Simulation summary

Within SCAN, trigonal ZrRu₃Al₂ [P-3m1] is found to have a net moment of 0.0 μB/atom. A (001) slab of tetragonal Zr₄MoGe₃ [I4/mcm] was studied in LDA, where its surface energy equals 2.1 J/m2.